Computed values

rSCAN gives neutral Al on the As site (Al_As) (site 2 of 6) in Ga5AlAs6 (space group P3m1, no. 156) (relative to the pure elements, supercell of 36 atoms) (remark: doubtful: it includes the strain energy of another functional's geometry) an E_form of 2.7 eV.